First-principles data

formula, space group, system, functional, remark, result
ScF₃(100) surface at its five-coordinated site, -, "reaction ScI* + F* + HI(g) → ScI2* + HF(g) at a top Sc atom (originally bonded to 5 F), in-plane supercell area: 1.62 nm2", RPBE//r²SCAN+rVV10, not checked against measurements; a state may be metastable; includes a rearrangement of the surface, reaction energy of the ligand's uptake 0.84 eV
SiH₃Cl on Si-terminated tetragonal WSi₂(112) in the presence of preadsorbed chlorine (8.0 × 10¹⁴ atoms/cm²), -, periodic surface cell of 1.24 square nanometres, rev-vdW-DF2, the surface itself rearranges; the layer has a lower arrangement that the search missed; may include a further rebuilding of the surface, Si-H bond length within the adsorbate 1.49 Å; Si-Cl bond length within the adsorbate 2.07 Å
reactant complex of the gas-phase abstraction Co(tmeda)Cl2 + CH3 → Co(CH3N(CH2)CH2CH2N(CH3)CH3)Cl2 + CH4, -, triplet; tmeda: tetramethylethylenediamine, ωB97X-D3(BJ), spin-contaminated, entropy at 298 K and 1 bar relative to the separated reactants -167.2 J/(mol K); Co-C distance (additional bond between the two reactants) 1.99 Å; Co-C Mayer bond order (additional bond between the two reactants) 0.88; total Hirshfeld charge on the first reactant's atoms 0.02 e; net spin population on the first reactant's atoms 2.33
ordered Hf₀.₅Zr₀.₅O₂, #7, "Sc-W pair (Sc_Hf–W_Hf), polar orthorhombic phase, Hf and Zr in alternate (001) planes, charge 0, spin 1/2, about C1 symmetry, nucleus: Zr with 7 O at 2.03 to 2.27 Å, 3.41 Å from the atom with the most spin", r²SCAN on HSE06 geometries, hardly checked against measurements for such a metal; the isotropic part is numerically unsure by about 3 MHz; the isotropic part lacks core polarization; in a test radical the isotropic part was over 25% off the all-electron value, isotropic ⁹¹Zr hyperfine coupling a -5.49 MHz
polar orthorhombic (Pca21) Hf0.75Zr0.25O2 with Si on 6.25% of the cation sites, -, "stress-free, one quasi-random Hf23Zr7Si2O64 cell", r²SCAN+rVV10, -, mean Born effective charge of Si 4.38 e; mean Born effective charge of Hf 5.21 e; mean Born effective charge of Zr 5.27 e; mean Born effective charge of O -2.58 e
"Si0.5Ge0.5(100)-(2×1), with one Cl on each dimer atom", -, "etch step H(g) → H (on the site's neighbour Si), with the surface's Ge-Si parted (the first reaction of H• near the Ge-Si back bond of (*Si)2(*SiCl)GeCl), near the site: one Si that starts bonded to Si at 2.34, Ge at 2.39, Ge at 2.40 and Ge at 2.40 Å, 1.22 nm² cell", HSE06-D3(BJ)//r²SCAN+rVV10, not checked against measurements; one random arrangement of the alloy, adsorption energy before reaction (negative if bound) -0.03 eV; reaction energy (from the separated reactants to the product) -1.06 eV
non-crystalline In-Ga oxide of metal composition In:Ga = 1:1, -, "O atom (bonded to 1 In and 2 Ga; 2.84 Å from the defect) at an O vacancy holding one H (charge -1; as H on metal; the missing O was bonded to 1 In and 2 Ga; nearest metals Ga at 2.0 Å, Ga at 2.2 Å, In at 2.3 Å, In at 2.8 Å and In at 3.5 Å)", r²SCAN, "such values missed their lab check; a learned potential made the glass; metals trap two of the electrons, and in HSE06 such forms are almost never as stable as charge +1; includes a lasting rearrangement of the glass", quadrupole coupling C_Q of ¹⁷O 4.93 MHz; field-gradient asymmetry η 0.35
α-quartz O₂Si, #154, "Zr-H pair (Zr_Si–Hᵢ), lowest-energy configuration for each charge state", HSE06, not checked against measurements, transition level above valence band (+1/-1) 4.88 eV; pressure coefficient of the transition level's height above the valence band (+1/-1) 32 meV/GPa; pressure coefficient of the transition level's depth below the conduction band (+1/-1) 73 meV/GPa
SiO₂ on (001)-oriented Si, -, O atom (bonded to 2 Si at 1.60 to 1.62 Å with an angle of 163°; 2.7 Å from the defect's centre; 3.8 Å into the amorphous SiO2 from the interface) at a Si dangling bond (backed by three O) with added CH3 (charge 0; 2.8 Å into the amorphous SiO2 from the interface) in a stack, HSE06, one small model of the interface, intrinsic-atomic-orbital (IAO) charge of O (ground state) -0.92 e
alpha-Al₂O₃, -, "Ge-Y pair (Ge_Al–Y_Al), charge +1, atom: Ge with 6 O at 1.87 to 1.94 Å, part of the defect", r²SCAN, -, Bader charge of Ge (ground state) 2.52 e
homogeneous gas-phase protolytic reaction between NiCl₂ and PH₃ producing Ni(PH₂)Cl and HCl, -, -, transition-state theory with Eckart tunneling on CCSD(T)//ωB97X-D3(BJ), "the same calculation in ωB97M-V missed its lab check on rates; its basis overbinds saddles with such heavy atoms, so the barrier is probably too low", "log10 of the rate constant in cm³ molecule⁻¹ s⁻¹ (100 °C, high-pressure limit) -24.4; log10 of the rate constant in cm³ molecule⁻¹ s⁻¹ (200 °C, high-pressure limit) -21.8; log10 of the rate constant in cm³ molecule⁻¹ s⁻¹ (300 °C, high-pressure limit) -20.0; log10 of the rate constant in cm³ molecule⁻¹ s⁻¹ (400 °C, high-pressure limit) -18.7"
2H-phase MoSe₂ (P63/mmc) with 1% O-for-Se substitution (dopant concentration 3.2×10²⁰ cm⁻³), -, "layered bulk, neutral dopants in a periodic supercell, undoped r2SCAN+rVV10 lattice parameters, without SOC", r²SCAN on r²SCAN+rVV10 geometries, the same calculation in HSE06 missed its lab check, calculated change in the band gap on doping (between the host-like band edges) -0.004 eV
interstitial O near the interface of SiO2 on Si0.75Ge0.25(110) strained to Si, -, "3.3 Å into the amorphous SiO2 from interface 1, bonded to 2 Si at charge 0, bonded to 2 Si at charge -2", HISS, one site in one model; its rebonding leaves an atom further out short of a bond; the same calculation in HSE06 missed its lab check, transition level above valence band of Si0.75Ge0.25 (0/-1) 0.56 eV
gaseous MgCp, -, name: (cyclopentadienyl)magnesium, binary-encounter-Bethe (BEB) theory on G0W0 levels//ωB97X-D3(BJ), not checked against measurements, electron energy at the peak of the ionization cross section 62 eV
TaBr* dissociation to Ta* + Br* on Ta-precovered (17.9 nm⁻²) Al-terminated Al₃Ta(110), -, periodic surface cell of 1.4 square nanometres, rev-vdW-DF2, this method puts whole depositions too far uphill, reaction energy (each species adsorbed separately) -0.26 eV
amorphous-phase Y₂O₃, -, "reaction Y-O + NH3 → Y-NH2 + H-O of one molecule with one Y-O bond, for one 2.21 Å Y–O linkage taken as typical, its attacked Y having 6 bonds to O and its outgoing O bridging 4 Y at 94°, 106° and 132° to the linkage", rev-vdW-DF2 on r²SCAN+rVV10 geometries, "barely checked against measurements; a learned potential made the glass; other bonds change too; probably about 0.2 eV too low, to judge by coupled cluster on molecules; the search is unsure in glasses with a metal; the highest of 2 saddles; the attacked bond doesn't fully break; includes a lasting rearrangement of the glass", transition-state energy (relative to the free gas and the empty glass) 2.05 eV
Σ3 (111)[1-10] symmetric tilt grain boundary in fluorite CoSi2, -, "pulled along its normal at 0 K with the lateral lattice held, 30-site bicrystal 3.8 Å across at its narrowest with boundaries 15 Å apart", RPBE, not checked against measurements; a lower structure of the boundary may exist; the cell has a further fault beside this boundary, change in the ideal tensile strength from the perfect crystal's (that being pulled the same way in its smallest cell) -22.3 %
S diffusion into the Si/Ti-terminated TiSi(210) surface, -, "axes b < c < a, 1.0 S atoms/nm², from its most stable site up to 2.15 Å deep to that 2.15 to 4.3 Å deep", r²SCAN+rVV10 on rescaled rev-vdW-DF2 geometries, "not checked against measurements; metastable, as a structure with a displaced host atom lies over 1 eV lower; the saddle leads to a state with a displaced host atom; not the effective barrier, as the route passes a lower minimum that would trap the atom", energy of the saddle point relative to the starting site (without zero-point energy) 1.22 eV
monoclinic HfO₂, -, "Lu-Ti pair (Lu_Hf–Ti_Hf), charge +2, spin 3/2, about C1 symmetry, nucleus: O with 2 Hf at 2.12 to 2.23 Å and 1 Lu at 2.29 Å, 5.08 Å from the atom with the most spin", r²SCAN on HSE06 geometries, -, quadrupole coupling eQVzz/h of ¹⁷O -11.0 MHz; net spin on the atom (in its Voronoi cell) 0.657 electrons
CoTi, Pm-3m, "C trapped at a vacancy of Co, C next to 2 Co and 4 Ti, including the vacancy's formation, C taken from CH4 with release of H2, removed Co referred to the pure element", PBEsol on rescaled r²SCAN geometries, "not checked against measurements; run without spin, though r2SCAN and PBEsol would make the crystal ferromagnetic; a site further from the vacancy may bind it more", solution energy (without zero-point energy) 1.78 eV; solution energy (with zero-point energy from r2SCAN) 1.25 eV
InGaZnO₄ with an amorphous structure, -, "Zn atom (bonded to 3 O; to 4 O without the defect; 1.82 Å from the defect) at an O vacancy holding one H (charge -1; as H on metal; the missing O was bonded to 1 Ga and 3 Zn; nearest metals Zn at 1.6 Å, Zn at 1.8 Å, Ga at 1.9 Å, Zn at 2.0 Å and In at 3.4 Å)", LAK on r²SCAN geometries, "such values missed their lab check; a learned potential made the glass; metals trap two of the electrons, and in HSE06 such forms are almost never as stable as charge +1", quadrupole coupling C_Q of ⁶⁷Zn -16.6 MHz
CuAu-I ordered In₀.₅Ga₀.₅As, #115, "Sn-vacancy pair (Sn_In–V_In), In and Ga in alternate (001) planes (the real alloy is mostly random), charge -2, atom: As with 2 Ga at 2.45 Å and 1 In at 2.61 Å, 2.2 Å from the defect", PBEsol ΔSCF on r²SCAN geometries, such values missed their lab check; one k-point can split like atoms by about 0.3 eV, core-level As 3d binding-energy shift (relative to the perfect crystal) -0.85 eV
"near-interfacial V_O in an amorphous La₂O₃/SiO₂ bilayer, both layers amorphous", -, "distance to interface 1 = 4.1 Å, in a-La₂O₃, La coordination number 4", HISS, one site in one model; the glass itself may hold the carrier; not converged with the cell's size; the same calculation in HSE06 missed its lab check, transition level above valence band of amorphous La2O3 (+1/0) 4.62 eV
reaction MoCp(CO)2(NO)* → MoCp(CO)2* + NO* on Mo(110) precovered with 11.4 O per nm², -, periodic surface cell of 1.75 square nanometres, harmonic transition-state theory on optB88-vdW//rev-vdW-DF2, "the same calculation in rev-vdW-DF2 missed its lab check on clean surfaces' barriers; the layer rearranges into a higher form than its reference, and a lower one may exist; the layer has a lower arrangement that the search missed; may be too fast, as any rise to the separated fragments isn't counted", log10 of the forward rate constant in s⁻¹ (200 °C) 4.1; log10 of the forward rate constant in s⁻¹ (300 °C) 5.8; log10 of the forward rate constant in s⁻¹ (400 °C) 7.0